compound  space group  case  functional  remark  CBM depth below vacuum [eV]
PbTi2O5  Pmmn  (100) face, slab thickness = 7.4 Å  WC  -  2.80
GaAlS3  Cmc21  isolated sheet, 1-layer  DFT (LDA)  -  4.11
MgRuO4  -  (001)-oriented film, ~8 Å slab cut parallel to {101} of the tetragonal parent structure, with S occupying the outermost O sites  DFT-HSE06  doubtful  5.89
SbAlTe3  P21/m  (010) face, slab thickness = 4.0 Å  DFT-HSE06  -  3.57
TeSe2  R-3m  isolated sheet, layer count 2  r2SCAN+D3(BJ)  -  5.16
Ag2SiAs2  I-42d  (110) face, slab thickness = 9.6 Å  DFT-PBEsol  -  4.06
double perovskite barium calcium tungstate  Fm-3m  (110) face, slab thickness = 11.8 Å  DFT-HSE06  -  2.02
SbTeBr  P3m1  sheet, 1 layer  DFT (LDA)  doubtful  4.92
Ga3TeSeS  Cm  isolated sheet, layer count 2  MS1  doubtful  3.55
manganese disulfide (MnS2)  -  isolated sheet  HISS  -  5.16
CsYCdBr6  P312  (11-20) face, slab thickness = 3.6 Å  SOGGA  -  2.83
Na2UI6  R-3  sheet, 1 layer  HSEsol  -  4.67
MgLa2O4  Cmce  (110) face, slab thickness = 5.0 Å  DFT (LDA)  -  1.74
LaCN2F  Cmcm  (100) face, slab thickness = 3.8 Å  DFT-PBEsol  -  2.99
Zn2GaPN4  I-4  (100) face, slab thickness = 8.9 Å  vdW-DF2  -  6.01
AuBiO2  -  (001)-oriented film, ≈12-Å-thick layer, indices in the ordered crystal's lattice basis  DFT-PBEsol  -  3.41
Tl2PdHgCl6  C2/m  (010) face, slab thickness = 10.2 Å  DFT-r2SCAN  -  4.96
Ca3SeC3  P-6m2  (11-20) face, slab thickness = 4.0 Å  DFT-HSE06  -  1.86
CdZn2SeTe2  I-4m2  (100) surface, 10.7 Å film  r2SCAN+D4  -  3.69
CaMg5Se6  C2/m  (010) face, slab thickness = 5.9 Å  DFT-HSE06  -  4.40
BaIn2Te4  P4/nbm  (101) face, slab thickness = 8.1 Å  r2SCAN+D4  -  3.98
Ag2AuVS4  I-42m  (100) face, slab thickness = 11.1 Å  HSEsol+SOC  doubtful: this k-mesh is coarse for a metal  5.34
MgCdZnSe3  P3m1  (11-20) face, slab thickness = 6.2 Å  DFT-r2SCAN  -  3.56
In2Ga2Se3Te  -  isolated sheet  HISS+SOC  doubtful  4.19